First-principles data

formula, space group, system, functional, γ_surf [J/m2]
(010) PtNiSi₂ surface, Pmn2₁, t_film = 5.4 Å, GGA-PBE, 1.72